Simulation summary

Q: What does r²SCAN with HSE06 band edges give for a Nb3Co electrode on amorphous SiO2 (remark: a learned potential made the glass; doubtful)?
A: The hole Schottky barrier is 5.404 eV.